Simulation summary

When a Br interstitial in cubic IrAl (Pm-3m) (energetically preferred site, Br with 2 Al and 4 Ir neighbors) is calculated with r²SCAN (remark: the real crystal is probably full of vacancies, unlike this ideal one), the nearest Br–Al separation is 2.16 Å, the nearest Br–Ir separation is 2.30 Å and the distance from Br to the nearest ideal Al lattice site is 1.59 Å.